Calculated properties

amorphous In-Ga oxide (In:Ga = 1:2), Ga atom (bonded to 4 O at 1.78 to 1.97 Å), defect-free, quenched sample 8 | HSE06 on r2SCAN geometries (remark: such values missed their lab check; a learned potential made the glass) | ⁷¹Ga C_Q -30.3 MHz
amorphous Ga-Zn mixed oxide with a molar Ga-to-Zn ratio of 2:1, Ga atom (bonded to 4 O; 3.34 Å from the defect) at an O vacancy (charge 0; the missing O was bonded to 3 Ga; nearest metals Ga at 1.4 Å, Ga at 2.2 Å, Ga at 2.8 Å, Zn at 3.3 Å and Ga at 3.3 Å) | LAK on r2SCAN geometries (remark: such values missed their lab check; a learned potential made the glass) | ⁷¹Ga C_Q -18.4 MHz
amorphous Ga-Zn mixed oxide with a molar Ga-to-Zn ratio of 5:1, Ga atom (bonded to 5 O; 2.39 Å from the defect) at interstitial H (charge +1; as a hydroxyl; nearest metals Ga at 2.3 Å, Ga at 2.4 Å, Ga at 2.6 Å, Zn at 2.6 Å and Ga at 3.1 Å) | LAK on r2SCAN geometries (remark: such values missed their lab check; a learned potential made the glass) | ⁷¹Ga C_Q 7.4 MHz
amorphous In-Ga-Zn oxide (In:Ga:Zn = 2:3:1), Ga atom (bonded to 4 O; 3.78 Å from the defect) at an O vacancy (charge +2; the missing O was bonded to 1 In and 2 Ga; nearest metals Ga at 2.3 Å, Ga at 2.4 Å, In at 2.6 Å, Zn at 2.8 Å and Ga at 3.1 Å) | HSE06 on r2SCAN geometries (remark: such values missed their lab check; a learned potential made the glass; includes a lasting rearrangement of the glass; the sign means little, as η is near 1) | ⁷¹Ga C_Q 18.8 MHz
amorphous Ga-Zn mixed oxide with a molar Ga-to-Zn ratio of 1:1, Ga atom (bonded to 4 O at 1.80 to 1.90 Å), pristine, quenched model 8 | HSE06 on r2SCAN geometries (remark: such values missed their lab check; a learned potential made the glass) | ⁷¹Ga C_Q 21.9 MHz
Ga₂O₃ in the amorphous state, Ga atom (bonded to 4 O; to 5 O without the defect; 2.28 Å from the defect) at an O vacancy (charge +2; the missing O was bonded to 3 Ga; nearest metals Ga at 1.4 Å, Ga at 2.0 Å, Ga at 2.3 Å, Ga at 2.7 Å and Ga at 3.3 Å) | LAK on r2SCAN geometries (remark: such values missed their lab check; a learned potential made the glass) | ⁷¹Ga C_Q -24.0 MHz
non-crystalline In–Ga–Zn oxide with [In]:[Ga]:[Zn] = 1:4:1, Ga atom (bonded to 4 O; 3.68 Å from the defect) at an O vacancy holding one H (charge +1; as H on metal; the missing O was bonded to 1 In and 2 Ga; nearest metals Ga at 2.1 Å, In at 2.5 Å, Ga at 2.6 Å, Ga at 3.2 Å and Ga at 3.4 Å) | r²SCAN (remark: such values missed their lab check; a learned potential made the glass) | ⁷¹Ga C_Q 20.2 MHz | quadrupole asymmetry parameter η 0.66
amorphous In-Ga mixed oxide with a molar In-to-Ga ratio of 1:5, Ga atom (bonded to 4 O and 1 H; to 5 O without the defect; 1.88 Å from the defect) at an O vacancy holding one H (charge +1; as H on metal; the missing O was bonded to 4 Ga; nearest metals Ga at 1.9 Å, Ga at 2.1 Å, Ga at 2.5 Å, Ga at 2.7 Å and Ga at 3.0 Å) | HSE06 on r2SCAN geometries (remark: such values missed their lab check; a learned potential made the glass; the structure isn't a minimum in HSE06; includes a lasting rearrangement of the glass; the sign means little, as η is near 1) | ⁷¹Ga C_Q 11.0 MHz